First-principles data

bixbyite Sc<sub>2</sub>O<sub>3</sub>, Mn<sub>i</sub>, at the energy minimum of the migration path by HSE06 (remark: a rival form or path lies close; not checked against measurements) → relaxation volume for q = +3, E<sub>F</sub> at the VBM 10.0 Å^3, relaxation volume (charge state +3, electron reservoir at the CBM) 13.9 Å^3
monoclinic ZrO2 in P21/c, Cl on O's site next to Nb on Zr's site, in its lowest form at each charge by r2SCAN (remark: not checked against measurements) → relaxation volume for q = +1, E<sub>F</sub> at the VBM -0.6 Å^3, relaxation volume (charge state +1, electron reservoir at the CBM) -0.5 Å^3
zinc-blende GaAs, O<sub>As</sub>-Mg<sub>Ga</sub>, energetically preferred configuration in each charge state by r2SCAN → relaxation volume in charge state 0 -10.5 Å^3, min. slope of formation energy vs. (001) biaxial tensile strain across orientational variants of the defect, charge 0 41 meV/%, upper bound over defect orientations of the formation energy change per unit tensile biaxial strain in the (001) plane, defect charge 0 82 meV/%, strain sensitivity of the defect formation energy under [110] uniaxial tensile stress, signed minimum over orientations (q = 0) -7 meV/%, rate of change of the formation energy with uniaxial-stress tensile strain along [110], q = 0, highest value over orientations 73 meV/%
HfSiO4 in I41/amd, interstitial Mn, in the lowest form on its migration path by HSE06 (remark: not checked against measurements) → relaxation volume for q = +3, E<sub>F</sub> at the VBM 11.6 Å^3, relaxation volume (charge state +3, electron reservoir at the CBM) 23.5 Å^3
diamond (C), Sn<sub>C</sub>-Al<sub>C</sub>, energetically preferred configuration in each charge state by DD-r2SCAN → relaxation volume for q = +1, E<sub>F</sub> at the VBM 22.2 Å^3, relaxation volume (charge state +1, electron reservoir at the CBM) 23.0 Å^3, dE_f/dε_∥ ((001) biaxial strain, tension positive, charge state +1, E<sub>F</sub> = E<sub>VBM</sub>) -1159 meV/%, minimum ∂E<sub>form</sub>/∂ε over orientations, uniaxial tension along [110] with lateral relaxation, charge state +1, Fermi level at E<sub>v</sub> -722 meV/%, maximum strain derivative of the defect formation energy over orientations, uniaxial tension along [110], charge state +1, Fermi level at the VBM -425 meV/%
SiC in P63mc, interstitial C at the C core of the Frank partial of vacancy type, 4H polytype, Burgers vector 1/4[0001], line along ⟨11-20⟩, fault plane (0001), lowest core structure found, one defect per 12.3 Å of line by r2SCAN → relaxation volume in the bulk, charge state 0 13.3 Å^3
zinc-blende AlAs in F-43m, Zn on Al's site, in its lowest form at each charge by r2SCAN (remark: not checked against measurements) → relaxation volume in charge state 0 -0.2 Å^3, formation energy sensitivity to equibiaxial tensile strain in the (001) plane for the defect with charge 0, ∂E<sub>form</sub>/∂ε 1 meV/%, strain sensitivity of the defect formation energy under [110] uniaxial tensile stress, signed minimum over orientations (q = 0) -22 meV/%, rate of change of the formation energy with uniaxial-stress tensile strain along [110], q = 0, highest value over orientations 23 meV/%
zinc-blende InP in F-43m, C<sub>i</sub>, at the energy minimum of the migration path by r2SCAN (remark: a rival form or path lies close; this method missed its lab check) → relaxation volume for q = +2, E<sub>F</sub> at the VBM 24.3 Å^3, relaxation volume (charge state +2, electron reservoir at the CBM) 51.6 Å^3
monoclinic HfO2 in P21/c, Nb on Hf's site, in its lowest form at each charge by HSE06 (remark: not checked against measurements) → relaxation volume for q = -1, E<sub>F</sub> at the VBM 1.9 Å^3, relaxation volume (charge state -1, electron reservoir at the CBM) 1.8 Å^3
θ-Al<sub>2</sub>O<sub>3</sub> in C2/m, Fe<sub>i</sub>, at the energy minimum of the migration path by r2SCAN (remark: not checked against measurements) → relaxation volume for q = +1, E<sub>F</sub> at the VBM 12.7 Å^3, relaxation volume (charge state +1, electron reservoir at the CBM) 19.8 Å^3
monoclinic Ga<sub>2</sub>O<sub>3</sub>, Ge<sub>Ga</sub>-Fe<sub>Ga</sub>, energetically preferred configuration in each charge state by HSE06 (remark: not checked against measurements) → relaxation volume in charge state 0 3.8 Å^3
zinc-blende ZnS in F-43m, Cu on Zn's site next to a vacancy of Zn, in the lowest form on its migration path by r2SCAN (remark: not checked against measurements) → relaxation volume for q = -2, E<sub>F</sub> at the VBM -10.9 Å^3, relaxation volume (charge state -2, electron reservoir at the CBM) -29.6 Å^3